Calculated properties

zircon-type ZrSiO<sub>4</sub>, Al<sub>Si</sub>-H<sub>i</sub> complex, charge +1, spin 1/2, about C1 symmetry, nucleus: H with 1 O at 0.98 Å and 1 Zr at 2.53 Å, part of the defect, 2.53 Å from the atom with the most spin | PBEsol on HSE06 geometries | isotropic hyperfine constant a of the ¹H nucleus 0.87 MHz | ¹H anisotropic hyperfine constant b (A∥ = a + 2b) 2.00 MHz | spin density integrated over the atom's Voronoi cell 0.001 electrons